Relaxed structures from a DFT study of an adlayer of Al(CH3) on Al-terminated NiAl(100)

They can include metastable forms and reference structures, such as a clean host or a free molecule. Learned potentials proposed many of the starting structures, and made any amorphous part.

A slab (Al59C11H33Ni36), relaxed in rev-vdW-DF2 with the first 48 atoms held:
139
Lattice="10.3862 0 0 -3.9947 9.5872 0 0 0 27.5" pbc="T T F"
Al 1.997 0.4 6
Al 5.992 1.198 6
Al -0.399 1.997 6
Al 3.595 2.796 6
Al 7.59 3.595 6
Al 1.198 4.394 6
Al 5.193 5.193 6
Al -1.198 5.992 6
Al 2.796 6.791 6
Al 6.791 7.59 6
Al 0.399 8.389 6
Al 4.394 9.188 6
Ni 0 0 7.44
Ni 3.995 0.799 7.44
Ni 7.989 1.598 7.44
Ni 1.598 2.397 7.44
Ni 5.593 3.196 7.44
Ni -0.799 3.995 7.44
Ni 3.196 4.794 7.44
Ni 7.19 5.593 7.44
Ni 0.799 6.392 7.44
Ni 4.794 7.19 7.44
Ni -1.598 7.989 7.44
Ni 2.397 8.788 7.44
Al 1.997 0.4 8.881
Al 5.992 1.198 8.881
Al -0.399 1.997 8.881
Al 3.595 2.796 8.881
Al 7.59 3.595 8.881
Al 1.198 4.394 8.881
Al 5.193 5.193 8.881
Al -1.198 5.992 8.881
Al 2.796 6.791 8.881
Al 6.791 7.59 8.881
Al 0.399 8.389 8.881
Al 4.394 9.188 8.881
Ni 0 0 10.321
Ni 3.995 0.799 10.321
Ni 7.989 1.598 10.321
Ni 1.598 2.397 10.321
Ni 5.593 3.196 10.321
Ni -0.799 3.995 10.321
Ni 3.196 4.794 10.321
Ni 7.19 5.593 10.321
Ni 0.799 6.392 10.321
Ni 4.794 7.19 10.321
Ni -1.598 7.989 10.321
Ni 2.397 8.788 10.321
Al 1.989 0.404 11.723
Al 5.982 1.196 11.729
Al -0.396 2.004 11.726
Al 3.602 2.791 11.734
Al 7.588 3.605 11.729
Al 1.216 4.403 11.724
Al 5.201 5.189 11.734
Al -1.189 6.007 11.718
Al 2.795 6.771 11.724
Al 6.784 7.595 11.723
Al 0.389 8.374 11.718
Al 4.39 9.182 11.726
Ni 7.98 1.604 13.139
Ni -0.763 4.041 13.141
Ni 2.368 8.738 13.141
Ni 10.377 0.006 13.183
Ni 3.981 0.756 13.174
Ni 1.601 2.414 13.178
Ni 5.592 3.196 13.222
Ni 3.223 4.775 13.232
Ni 7.225 5.622 13.174
Ni 0.804 6.388 13.212
Ni 4.778 7.181 13.178
Ni -1.621 8.005 13.195
Al 2.002 0.42 14.616
Al 6.017 1.133 14.579
Al -0.442 2.044 14.588
Al 3.587 2.74 14.624
Al 7.66 3.597 14.579
Al 1.211 4.382 14.641
Al 5.242 5.222 14.625
Al -1.209 6.013 14.643
Al 2.813 6.784 14.641
Al 6.773 7.578 14.616
Al 0.376 8.391 14.643
Al 4.335 9.208 14.587
Al 10.298 0.059 16.356
Al 5.686 3.134 16.36
Al 1.565 2.357 16.531
Al 3.3 4.724 16.535
Al 0.809 6.385 16.466
Al 4.818 7.236 16.533
Al 4.069 0.81 16.567
Al -0.788 3.962 16.573
Al 7.21 5.52 16.566
Al -1.725 8.074 16.599
Al 2.431 8.79 16.572
H 6.833 1.322 17.668
H 7.799 2.773 17.668
C 6.789 2.398 17.834
H 8.445 0.249 17.975
C 9.465 0.613 18.042
H 9.408 1.694 17.975
C 0.459 6.617 18.39
C 4.276 1.281 18.517
C 1.546 2.001 18.497
C 3.165 4.814 18.53
C 6.854 5.149 18.515
C 5.137 7.389 18.5
H 1.78 0.949 18.63
H 4.08 2.351 18.622
C -0.708 3.977 18.607
H 5.791 4.918 18.622
H -0.527 6.232 18.615
H 6.199 7.579 18.632
H 0.435 7.675 18.616
C -1.984 8.246 18.589
C 2.447 8.711 18.606
H -2.869 8.835 18.837
H 5.281 1.105 18.87
H 0.578 2.174 18.945
H 6.498 2.593 18.87
H 0.326 4.119 18.928
H 7.403 4.288 18.869
H 2.218 4.387 18.864
H 3.193 5.852 18.864
H 2.713 7.703 18.928
H 4.605 8.216 18.947
H 9.896 0.326 19.005
H 3.98 4.272 19.033
H -1.281 4.803 19.017
H 1.464 8.922 19.014
H 2.279 2.578 19.055
H -1.099 3.066 19.073
H 1.18 6.137 19.055
H 4.887 6.491 19.057
H -2.086 7.264 19.056
H -1.118 8.72 19.056
H 3.136 9.423 19.072
H 3.591 0.75 19.18
H 7.08 5.985 19.178

A slab (Al59C11H33Ni36), relaxed in rev-vdW-DF2 with the first 48 atoms held:
139
Lattice="10.3862 0 0 -3.9947 9.5872 0 0 0 27.5" pbc="T T F"
Al 1.997 0.4 6
Al 5.992 1.198 6
Al -0.399 1.997 6
Al 3.595 2.796 6
Al 7.59 3.595 6
Al 1.198 4.394 6
Al 5.193 5.193 6
Al -1.198 5.992 6
Al 2.796 6.791 6
Al 6.791 7.59 6
Al 0.399 8.389 6
Al 4.394 9.188 6
Ni 0 0 7.44
Ni 3.995 0.799 7.44
Ni 7.989 1.598 7.44
Ni 1.598 2.397 7.44
Ni 5.593 3.196 7.44
Ni -0.799 3.995 7.44
Ni 3.196 4.794 7.44
Ni 7.19 5.593 7.44
Ni 0.799 6.392 7.44
Ni 4.794 7.19 7.44
Ni -1.598 7.989 7.44
Ni 2.397 8.788 7.44
Al 1.997 0.4 8.881
Al 5.992 1.198 8.881
Al -0.399 1.997 8.881
Al 3.595 2.796 8.881
Al 7.59 3.595 8.881
Al 1.198 4.394 8.881
Al 5.193 5.193 8.881
Al -1.198 5.992 8.881
Al 2.796 6.791 8.881
Al 6.791 7.59 8.881
Al 0.399 8.389 8.881
Al 4.394 9.188 8.881
Ni 0 0 10.321
Ni 3.995 0.799 10.321
Ni 7.989 1.598 10.321
Ni 1.598 2.397 10.321
Ni 5.593 3.196 10.321
Ni -0.799 3.995 10.321
Ni 3.196 4.794 10.321
Ni 7.19 5.593 10.321
Ni 0.799 6.392 10.321
Ni 4.794 7.19 10.321
Ni -1.598 7.989 10.321
Ni 2.397 8.788 10.321
Al 1.99 0.404 11.724
Al 5.982 1.196 11.729
Al -0.396 2.004 11.726
Al 3.602 2.791 11.734
Al 7.588 3.605 11.729
Al 1.216 4.403 11.724
Al 5.2 5.189 11.734
Al -1.189 6.007 11.719
Al 2.795 6.771 11.724
Al 6.784 7.595 11.724
Al 0.389 8.375 11.719
Al 4.39 9.182 11.726
Ni 7.98 1.604 13.141
Ni -0.764 4.041 13.142
Ni 2.368 8.738 13.142
Ni 10.377 0.006 13.182
Ni 3.982 0.756 13.174
Ni 1.601 2.415 13.179
Ni 5.592 3.196 13.22
Ni 3.223 4.776 13.233
Ni 7.225 5.621 13.174
Ni 0.804 6.388 13.212
Ni 4.778 7.181 13.179
Ni -1.621 8.005 13.196
Al 2.002 0.421 14.617
Al 6.017 1.133 14.58
Al -0.441 2.044 14.588
Al 3.588 2.741 14.626
Al 7.659 3.597 14.58
Al 1.211 4.382 14.642
Al 5.242 5.221 14.625
Al -1.209 6.013 14.644
Al 2.812 6.785 14.642
Al 6.773 7.578 14.617
Al 0.376 8.391 14.644
Al 4.335 9.208 14.588
Al 10.298 0.06 16.356
Al 5.687 3.133 16.363
Al 1.565 2.357 16.533
Al 3.299 4.726 16.535
Al 0.809 6.385 16.468
Al 4.818 7.236 16.532
Al 4.069 0.81 16.568
Al -0.788 3.962 16.572
Al 7.209 5.52 16.568
Al -1.726 8.075 16.599
Al 2.432 8.792 16.574
H 6.834 1.324 17.672
H 7.799 2.775 17.673
C 6.789 2.4 17.838
H 8.447 0.252 17.976
C 9.466 0.616 18.042
H 9.41 1.697 17.975
C 0.462 6.621 18.393
C 4.276 1.281 18.517
C 1.546 2.005 18.501
C 3.167 4.816 18.53
C 6.855 5.149 18.518
C 5.14 7.391 18.499
H 1.781 0.952 18.635
H 4.081 2.352 18.624
C -0.706 3.98 18.605
H 5.792 4.917 18.626
H -0.523 6.235 18.622
H 6.201 7.58 18.63
H 0.437 7.679 18.616
C -1.983 8.248 18.59
C 2.45 8.713 18.608
H -2.867 8.838 18.838
H 5.281 1.105 18.869
H 0.579 2.178 18.948
H 6.499 2.593 18.875
H 0.327 4.123 18.926
H 7.405 4.289 18.871
H 2.22 4.391 18.865
H 3.196 5.854 18.863
H 2.716 7.705 18.928
H 4.608 8.218 18.946
H 9.897 0.329 19.006
H 3.981 4.274 19.032
H -1.28 4.806 19.015
H 1.468 8.924 19.019
H 2.28 2.582 19.057
H -1.098 3.069 19.071
H 1.184 6.144 19.058
H 4.889 6.493 19.056
H -2.087 7.266 19.057
H -1.117 8.721 19.056
H 3.141 9.425 19.073
H 3.591 0.751 19.181
H 7.08 5.985 19.182

A slab (Al60C12H36Ni36), relaxed in rev-vdW-DF2 with the first 48 atoms held:
144
Lattice="10.3862 0 0 -3.9947 9.5872 0 0 0 27.5" pbc="T T F"
Al 1.997 0.4 6
Al 5.992 1.198 6
Al -0.399 1.997 6
Al 3.595 2.796 6
Al 7.59 3.595 6
Al 1.198 4.394 6
Al 5.193 5.193 6
Al -1.198 5.992 6
Al 2.796 6.791 6
Al 6.791 7.59 6
Al 0.399 8.389 6
Al 4.394 9.188 6
Ni 0 0 7.44
Ni 3.995 0.799 7.44
Ni 7.989 1.598 7.44
Ni 1.598 2.397 7.44
Ni 5.593 3.196 7.44
Ni -0.799 3.995 7.44
Ni 3.196 4.794 7.44
Ni 7.19 5.593 7.44
Ni 0.799 6.392 7.44
Ni 4.794 7.19 7.44
Ni -1.598 7.989 7.44
Ni 2.397 8.788 7.44
Al 1.997 0.4 8.881
Al 5.992 1.198 8.881
Al -0.399 1.997 8.881
Al 3.595 2.796 8.881
Al 7.59 3.595 8.881
Al 1.198 4.394 8.881
Al 5.193 5.193 8.881
Al -1.198 5.992 8.881
Al 2.796 6.791 8.881
Al 6.791 7.59 8.881
Al 0.399 8.389 8.881
Al 4.394 9.188 8.881
Ni 0 0 10.321
Ni 3.995 0.799 10.321
Ni 7.989 1.598 10.321
Ni 1.598 2.397 10.321
Ni 5.593 3.196 10.321
Ni -0.799 3.995 10.321
Ni 3.196 4.794 10.321
Ni 7.19 5.593 10.321
Ni 0.799 6.392 10.321
Ni 4.794 7.19 10.321
Ni -1.598 7.989 10.321
Ni 2.397 8.788 10.321
Al 1.99 0.399 11.719
Al 6.005 1.196 11.734
Al -0.42 2.002 11.74
Al 3.601 2.807 11.719
Al 7.591 3.583 11.743
Al 1.208 4.403 11.726
Al 5.197 5.19 11.723
Al -1.197 6.004 11.725
Al 2.811 6.791 11.731
Al 6.784 7.58 11.723
Al 0.4 8.388 11.723
Al 4.375 9.178 11.74
Ni 3.998 0.821 13.127
Ni 1.604 2.388 13.125
Ni 6.366 9.546 13.133
Ni 7.976 1.574 13.245
Ni 5.571 3.198 13.211
Ni -0.782 4.057 13.181
Ni 3.235 4.808 13.162
Ni 7.173 5.588 13.15
Ni 0.828 6.404 13.182
Ni 4.822 7.154 13.239
Ni -1.606 8.018 13.15
Ni 2.358 8.751 13.193
Al 1.983 0.407 14.61
Al 5.929 1.182 14.607
Al -0.329 2.006 14.564
Al 3.541 2.774 14.636
Al 7.599 3.647 14.606
Al 1.235 4.367 14.584
Al -1.192 6.065 14.588
Al 0.332 8.41 14.647
Al 4.384 9.126 14.611
Al 5.207 5.165 14.691
Al 2.792 6.766 14.674
Al 6.859 7.592 14.664
Al 8.032 1.563 16.316
Al 0.1 0.083 16.48
Al -0.697 3.949 16.454
Al 0.72 6.408 16.524
Al 4.835 7.131 16.542
Al 2.312 8.86 16.547
Al 3.743 0.79 16.552
Al 5.648 3.177 16.565
Al 3.049 4.593 16.574
Al 7.479 5.769 16.63
C 2.628 4.045 18.45
C 0.156 0.268 18.462
C 3.441 0.634 18.512
Al 8.84 2.608 18.511
H 1.559 3.776 18.483
C 0.624 6.471 18.516
C 4.593 6.885 18.509
C 2.521 9.262 18.501
C 5.879 3.385 18.553
C 7.762 6.268 18.568
H -2.239 7.299 18.578
H 6.234 0.719 18.659
H 0.506 1.28 18.749
H 3.204 3.152 18.711
H 2.539 1.193 18.781
H 6.835 3.891 18.781
H 4.924 5.881 18.793
H 3.536 6.972 18.781
H -0.007 7.309 18.839
H -0.724 9.164 18.766
H 3.566 9.15 18.812
H 9.572 0.076 18.942
H 0.196 5.544 18.919
H -3.117 9.169 18.928
H 5.109 4.019 19.012
H -1.872 5.608 19.022
H 1.614 6.593 18.968
H 4.263 0.999 19.138
H 5.863 2.431 19.098
H 6.828 6.218 19.138
H 5.161 7.613 19.103
H 1.893 8.638 19.149
H 2.812 4.809 19.216
C 8.786 2.446 20.471
H 8.242 1.53 20.752
H -0.583 2.379 20.888
H 8.279 3.301 20.938
H -2.204 9.206 21.193
H 6.328 4.451 21.338
H -0.56 5.072 21.335
H 6.429 8.912 21.336
H 5.265 5.874 21.431
H -0.053 6.765 21.525
Al -2.645 6.656 21.593
C -2.968 8.596 21.7
C 6.204 5.438 21.81
C -0.798 6.019 21.843
H -2.924 8.876 22.769
H 6.05 5.249 22.887
H -0.631 5.841 22.921

A slab (Al60C12H36Ni36), relaxed in rev-vdW-DF2 with the first 48 atoms held:
144
Lattice="10.3862 0 0 -3.9947 9.5872 0 0 0 27.5" pbc="T T F"
Al 1.997 0.4 6
Al 5.992 1.198 6
Al -0.399 1.997 6
Al 3.595 2.796 6
Al 7.59 3.595 6
Al 1.198 4.394 6
Al 5.193 5.193 6
Al -1.198 5.992 6
Al 2.796 6.791 6
Al 6.791 7.59 6
Al 0.399 8.389 6
Al 4.394 9.188 6
Ni 0 0 7.44
Ni 3.995 0.799 7.44
Ni 7.989 1.598 7.44
Ni 1.598 2.397 7.44
Ni 5.593 3.196 7.44
Ni -0.799 3.995 7.44
Ni 3.196 4.794 7.44
Ni 7.19 5.593 7.44
Ni 0.799 6.392 7.44
Ni 4.794 7.19 7.44
Ni -1.598 7.989 7.44
Ni 2.397 8.788 7.44
Al 1.997 0.4 8.881
Al 5.992 1.198 8.881
Al -0.399 1.997 8.881
Al 3.595 2.796 8.881
Al 7.59 3.595 8.881
Al 1.198 4.394 8.881
Al 5.193 5.193 8.881
Al -1.198 5.992 8.881
Al 2.796 6.791 8.881
Al 6.791 7.59 8.881
Al 0.399 8.389 8.881
Al 4.394 9.188 8.881
Ni 0 0 10.321
Ni 3.995 0.799 10.321
Ni 7.989 1.598 10.321
Ni 1.598 2.397 10.321
Ni 5.593 3.196 10.321
Ni -0.799 3.995 10.321
Ni 3.196 4.794 10.321
Ni 7.19 5.593 10.321
Ni 0.799 6.392 10.321
Ni 4.794 7.19 10.321
Ni -1.598 7.989 10.321
Ni 2.397 8.788 10.321
Al 5.991 1.196 11.721
Al 7.603 3.595 11.733
Al -1.199 5.989 11.721
Al 0.413 8.389 11.733
Al 1.988 0.432 11.751
Al -0.377 2.005 11.769
Al 3.564 2.792 11.756
Al 1.205 4.362 11.758
Al 5.184 5.226 11.751
Al 2.819 6.799 11.769
Al 6.76 7.586 11.756
Al 4.4 9.156 11.758
Ni 4.009 0.8 13.133
Ni 5.579 3.211 13.106
Ni -0.793 4.029 13.146
Ni 7.205 5.593 13.132
Ni -1.611 8.004 13.106
Ni 2.402 8.823 13.145
Ni 7.976 1.567 13.152
Ni 3.193 4.782 13.188
Ni 0.786 6.36 13.152
Ni 6.388 9.575 13.187
Ni 4.819 7.194 13.45
Ni 1.624 2.399 13.451
Al 2.053 0.282 14.636
Al 6.028 1.213 14.605
Al -0.491 1.96 14.599
Al 7.559 3.559 14.577
Al 5.249 5.077 14.634
Al -1.163 6.007 14.605
Al 2.705 6.755 14.599
Al 0.369 8.352 14.577
Al 3.705 2.817 14.689
Al 1.167 4.476 14.717
Al 6.9 7.61 14.687
Al 4.362 9.27 14.717
Al 4.151 0.792 16.398
Al 1.522 2.21 16.404
Al 7.347 5.587 16.399
Al 4.719 7.006 16.405
Al -0.976 3.69 16.515
Al 2.218 8.481 16.516
Al 3.908 4.381 16.977
Al -3.293 9.172 16.976
Al 1.417 4.521 17.668
Al 4.604 9.313 17.676
H 7.771 2.336 17.849
H 5.932 3.693 17.848
H -1.266 8.489 17.842
H 0.578 7.129 17.852
C 8.721 2.804 18.162
C 1.527 7.6 18.164
C 4.544 1.188 18.295
H 5.532 1.663 18.296
C 7.745 5.98 18.296
H -1.655 6.457 18.294
H 9.447 2.019 18.42
H 2.254 6.816 18.426
C 5.299 4.139 18.637
C -1.897 8.934 18.634
H 3.817 1.902 18.7
H 7.017 6.691 18.705
H 2.517 0.328 18.863
H 5.721 5.12 18.868
H 4.575 0.324 18.963
H 7.779 5.114 18.96
H 8.536 3.385 19.072
H 1.339 8.182 19.073
H 6.709 0.53 19.293
H -0.471 5.327 19.285
C 7.679 0.048 19.445
C 0.496 4.838 19.437
H 5.497 3.459 19.488
H -1.694 8.255 19.483
Al 3.449 4.368 19.647
Al -3.745 9.16 19.647
H 0.966 2.054 19.863
H 4.16 6.852 19.862
H 0.317 3.89 19.958
H 3.512 8.69 19.973
H 8.264 0.718 20.089
H 1.082 5.5 20.088
C 0.436 1.33 20.494
C 3.632 6.127 20.493
H 3.185 1.909 20.738
H 6.381 6.7 20.74
H -0.508 1.786 20.824
H 2.687 6.581 20.824
C 3.27 2.963 21.017
C 6.466 7.755 21.018
H 1.049 1.171 21.397
H 4.247 5.969 21.396
H 4.207 3.076 21.597
H -2.982 7.868 21.595
H 2.441 3.209 21.697
H 5.639 8.001 21.7

A slab (Al60C12H36Ni36), relaxed in rev-vdW-DF2 with the first 48 atoms held:
144
Lattice="10.3862 0 0 -3.9947 9.5872 0 0 0 27.5" pbc="T T F"
Al 1.997 0.4 6
Al 5.992 1.198 6
Al -0.399 1.997 6
Al 3.595 2.796 6
Al 7.59 3.595 6
Al 1.198 4.394 6
Al 5.193 5.193 6
Al -1.198 5.992 6
Al 2.796 6.791 6
Al 6.791 7.59 6
Al 0.399 8.389 6
Al 4.394 9.188 6
Ni 0 0 7.44
Ni 3.995 0.799 7.44
Ni 7.989 1.598 7.44
Ni 1.598 2.397 7.44
Ni 5.593 3.196 7.44
Ni -0.799 3.995 7.44
Ni 3.196 4.794 7.44
Ni 7.19 5.593 7.44
Ni 0.799 6.392 7.44
Ni 4.794 7.19 7.44
Ni -1.598 7.989 7.44
Ni 2.397 8.788 7.44
Al 1.997 0.4 8.881
Al 5.992 1.198 8.881
Al -0.399 1.997 8.881
Al 3.595 2.796 8.881
Al 7.59 3.595 8.881
Al 1.198 4.394 8.881
Al 5.193 5.193 8.881
Al -1.198 5.992 8.881
Al 2.796 6.791 8.881
Al 6.791 7.59 8.881
Al 0.399 8.389 8.881
Al 4.394 9.188 8.881
Ni 0 0 10.321
Ni 3.995 0.799 10.321
Ni 7.989 1.598 10.321
Ni 1.598 2.397 10.321
Ni 5.593 3.196 10.321
Ni -0.799 3.995 10.321
Ni 3.196 4.794 10.321
Ni 7.19 5.593 10.321
Ni 0.799 6.392 10.321
Ni 4.794 7.19 10.321
Ni -1.598 7.989 10.321
Ni 2.397 8.788 10.321
Al 1.994 0.4 11.73
Al 6.008 1.181 11.748
Al -0.413 1.996 11.745
Al 3.591 2.804 11.723
Al 1.192 4.395 11.741
Al 5.211 5.198 11.723
Al -1.211 5.987 11.747
Al 2.795 6.799 11.739
Al 6.793 7.583 11.722
Al 7.602 3.59 11.754
Al 0.4 8.398 11.75
Al 4.388 9.193 11.755
Ni 3.96 0.837 13.144
Ni 5.599 3.222 13.117
Ni 4.824 7.164 13.148
Ni -1.637 7.976 13.145
Ni 1.591 2.408 13.189
Ni -0.807 3.996 13.217
Ni 3.221 4.798 13.151
Ni 7.194 5.608 13.234
Ni 0.774 6.391 13.171
Ni -3.961 9.575 13.164
Ni 7.993 1.586 13.271
Ni 2.413 8.744 13.27
Al 2.033 0.425 14.648
Al 5.884 1.251 14.551
Al -0.371 1.975 14.615
Al 3.617 2.811 14.599
Al 1.202 4.395 14.625
Al 2.759 6.718 14.621
Al 0.356 8.417 14.584
Al 4.452 9.082 14.611
Al 7.529 3.606 14.665
Al 5.185 5.172 14.651
Al -1.142 5.979 14.702
Al 6.777 7.604 14.673
Al 7.838 1.458 16.33
Al 2.254 8.864 16.389
Al -1.473 8.042 16.467
Al -0.005 0.04 16.581
Al 7.222 5.641 16.56
Al 1.838 2.495 16.657
Al -0.888 3.722 16.685
Al 4.378 6.856 16.762
Al 4.144 3.918 16.944
Al 1.936 5.363 17.013
H 6.114 3.136 17.884
H -0.18 6.221 18.238
H 5.141 1.729 18.253
C -1.06 8.623 18.303
H 2.596 0.075 18.381
C 5.171 2.823 18.382
H 0.035 8.634 18.4
C 0.874 6.089 18.51
C -0.017 0.16 18.577
C 7.172 5.831 18.551
C -1.024 3.449 18.672
C 4.18 7.372 18.703
H 6.822 6.838 18.807
H 1.246 7.07 18.832
H 4.375 8.445 18.81
H 9.403 0.529 18.945
H 0.755 0.865 18.911
H 8.352 3.109 18.946
H -0.315 2.665 18.97
H 6.513 5.105 19.048
H -2.209 5.718 18.974
H 3.138 7.171 18.985
H -1.483 8.051 19.139
H 6.587 8.781 19.052
Al 3.066 2.877 19.29
H -0.796 4.344 19.258
H 5.374 3.062 19.442
H 0.932 5.416 19.373
H 4.845 6.801 19.362
H 7.061 0.916 19.683
H 3.079 5.459 20.068
H 3.939 0.569 20.252
C 3.176 1.315 20.509
C 3.015 4.451 20.48
H 2.228 0.779 20.662
C 7.326 0.892 20.756
H 8.259 1.463 20.877
H 0.945 7.929 21.037
H 2.108 4.398 21.107
H 3.872 4.31 21.165
H 6.524 1.441 21.281
Al 3.43 8.627 21.436
H 3.453 1.764 21.48
H 6.002 8.271 21.539
C 1.706 7.759 21.816
H 1.776 6.676 21.993
H 5.155 6.775 22.014
C 5.129 7.875 22.082
H 1.299 8.214 22.737
H 5.279 8.127 23.146

A slab (Al60C12H36Ni36), relaxed in rev-vdW-DF2 with the first 48 atoms held:
144
Lattice="10.3862 0 0 -3.9947 9.5872 0 0 0 27.5" pbc="T T F"
Al 1.997 0.4 6
Al 5.992 1.198 6
Al -0.399 1.997 6
Al 3.595 2.796 6
Al 7.59 3.595 6
Al 1.198 4.394 6
Al 5.193 5.193 6
Al -1.198 5.992 6
Al 2.796 6.791 6
Al 6.791 7.59 6
Al 0.399 8.389 6
Al 4.394 9.188 6
Ni 0 0 7.44
Ni 3.995 0.799 7.44
Ni 7.989 1.598 7.44
Ni 1.598 2.397 7.44
Ni 5.593 3.196 7.44
Ni -0.799 3.995 7.44
Ni 3.196 4.794 7.44
Ni 7.19 5.593 7.44
Ni 0.799 6.392 7.44
Ni 4.794 7.19 7.44
Ni -1.598 7.989 7.44
Ni 2.397 8.788 7.44
Al 1.997 0.4 8.881
Al 5.992 1.198 8.881
Al -0.399 1.997 8.881
Al 3.595 2.796 8.881
Al 7.59 3.595 8.881
Al 1.198 4.394 8.881
Al 5.193 5.193 8.881
Al -1.198 5.992 8.881
Al 2.796 6.791 8.881
Al 6.791 7.59 8.881
Al 0.399 8.389 8.881
Al 4.394 9.188 8.881
Ni 0 0 10.321
Ni 3.995 0.799 10.321
Ni 7.989 1.598 10.321
Ni 1.598 2.397 10.321
Ni 5.593 3.196 10.321
Ni -0.799 3.995 10.321
Ni 3.196 4.794 10.321
Ni 7.19 5.593 10.321
Ni 0.799 6.392 10.321
Ni 4.794 7.19 10.321
Ni -1.598 7.989 10.321
Ni 2.397 8.788 10.321
Al 1.982 0.398 11.72
Al 6.001 1.199 11.728
Al -0.419 2 11.745
Al 3.583 2.818 11.713
Al 7.591 3.58 11.742
Al 1.192 4.413 11.748
Al 5.195 5.185 11.724
Al 2.795 6.763 11.732
Al 6.811 7.586 11.73
Al 0.389 8.375 11.745
Al 4.41 9.196 11.725
Al -1.184 6.01 11.754
Ni 3.928 0.836 13.117
Ni 1.584 2.429 13.139
Ni 4.823 7.153 13.119
Ni 2.432 8.731 13.115
Ni 5.549 3.223 13.154
Ni -0.81 4.023 13.189
Ni 3.192 4.785 13.221
Ni 7.209 5.595 13.167
Ni -1.621 8.019 13.245
Ni -3.961 9.572 13.163
Ni 8.007 1.561 13.312
Ni 0.836 6.377 13.276
Al 5.902 1.178 14.461
Al -0.325 2.008 14.611
Al 3.564 2.776 14.636
Al 7.537 3.629 14.602
Al 0.419 8.425 14.551
Al 4.433 9.048 14.551
Al 2.008 0.491 14.659
Al 1.195 4.353 14.73
Al 5.203 5.196 14.655
Al -1.202 5.996 14.695
Al 2.888 6.815 14.672
Al 6.772 7.586 14.674
Al 7.911 1.448 16.175
Al 10.315 0.044 16.525
Al 3.275 4.737 16.528
Al 0.92 6.5 16.536
Al -1.516 8.152 16.539
Al -0.868 3.853 16.578
Al 7.083 5.64 16.568
Al 5.638 2.906 16.663
Al 5.208 0.062 16.806
Al 3.407 8.302 17.02
Al 3.053 1.52 17.064
C 10.034 0.411 18.465
C 3.502 4.76 18.497
C 6.681 5.937 18.49
C 0.83 6.512 18.528
C -1.589 8.211 18.537
H 9.046 0.86 18.631
C 6.229 2.649 18.6
C -0.776 3.738 18.563
H 6.491 7.009 18.616
H 6.71 1.665 18.724
H 0.386 1.14 18.805
H 4.33 4.126 18.817
H 5.78 5.392 18.779
H 3.713 5.777 18.834
H 9.186 2.798 18.927
H 6.961 3.411 18.893
H 0.269 3.796 18.895
H -0.111 6.084 18.873
H 0.888 7.539 18.904
H -2.474 8.743 18.886
H -0.708 8.722 18.942
C 2.573 1.877 18.962
H 2.607 4.395 19.007
H -1.321 4.556 19.047
H 1.636 5.936 18.979
H -1.619 7.207 18.959
C 3.749 8.08 18.984
H 1.75 2.578 19.14
H 6.099 9.115 19.109
H 7.481 5.652 19.183
H 5.399 2.674 19.32
H 4.665 7.587 19.326
H 3.738 9.124 19.339
H 2.87 7.549 19.368
H 2.336 0.934 19.464
H 3.465 2.278 19.459
H 5.162 0.176 20.297
H 8.221 1.442 21.202
H 0.566 8.359 21.212
C 1.262 9.211 21.249
H 9.482 0.254 21.611
Al 3.137 8.69 21.605
H 2.914 6.104 21.737
C 8.445 0.56 21.826
H 4.889 0.31 22.032
H 4.614 6.582 21.958
C 3.574 6.861 22.193
H 8.433 0.912 22.873
H 3.46 6.759 23.286
